First-principles data

HSE06 predicts that Si on C's site next to interstitial O in 4H-SiC (P63mc) (4H polytype, charge +1, spin 1/2, on the quasi-cubic site of C, about C1 symmetry, nucleus: Si with 4 C at 1.87 to 1.89 Å, 4.63 Å from the atom with the most spin) (remark: this charge is never the stable one; the isotropic part lacks core polarization) has a ²⁹Si isotropic hyperfine coupling constant of -51.3 MHz and an A_dip(²⁹Si) (A∥ = A_iso + 2A_dip) of -7.06 MHz.

DD-PBE0 on HSE06 geometries gives a Clᵢ center in diamond cubic Si (Fd3̄m) (charge 0, spin 1/2, about C2 symmetry, nucleus: Si with 4 Si at 2.30 to 2.38 Å, 2.37 Å from the atom with the most spin, mean of 2 alike) (remark: the cell is far too small for this state; sensitive to the k-mesh; the isotropic part lacks core polarization) a ²⁹Si isotropic hyperfine coupling constant of -17.5 MHz and an A_dip(²⁹Si) (A∥ = A_iso + 2A_dip) of -1.07 MHz.